Computed values

When hexagonal YPdPtAl intermetallic (space group #186) is calculated with r²SCAN, the EFG V_zz (Pt) is -1.48 ×10²¹ V/m² and the (V_xx − V_yy)/V_zz at the Pt site is 0.00.
We ran r²SCAN + SOC on GdTeCl (space group P4/nmm) and found that its magnetocrystalline anisotropy coefficient is 0.92 MJ/m³ and its MCA energy is 0.44 meV per magnetic atom.
We ran r²SCAN on amorphous Sb38Se57S5 and found that its static dielectric constant is 22.435.
We ran r²SCAN on CaLa6Zn2 (space group C2/m) and found that its EFG V_zz (Ca) is 1.12 ×10²¹ V/m², its (V_xx − V_yy)/V_zz at the Ca site is 0.41, its unsigned quadrupole coupling constant (QCC) of Ca is 1.11 MHz, its highest nuclear quadrupole resonance frequency of calcium is 0.233 MHz, its EFG V_zz (Zn) is 1.22 ×10²¹ V/m² and its (V_xx − V_yy)/V_zz at the Zn site is 0.36.
When the 4H SiC(0001)A/orthorhombic CaH2(001) heterojunction is calculated with r²SCAN+rVV10 with HSE06 band edges, the ΔE_v (SiC relative to CaH2) is 0.95 eV and the ΔE_c (SiC relative to CaH2) is 0.03 eV.
We ran r²SCAN on berlinite (aluminum orthophosphate) (space group #152) (at T = 300 K) and found that its κ_ph is 5.3 W/(m K), its lattice thermal conductivity κ_pure of isotopically pure material is 5.3 W/(m K), its lattice thermal conductivity κ_L for 100 nm grains is 4.0 W/(m K), its lattice contribution to the thermal diffusivity is 2.7 mm²/s and its anharmonic phonon line width in % of frequency (heat-capacity-weighted average) is 1.6.
We ran r²SCAN on tetragonal Ti5CrMn4 intermetallic (space group #123) and found that its (ρλ)_max (worst transport axis) is 33.3 ×10⁻¹⁶ Ω m² and its spin polarization P of the electric current is -24 %.
When hexagonal GaS(0001) grown on hexagonal InN(0001)A is calculated with r²SCAN+rVV10, the interface dipole (ID) is -0.28 eV.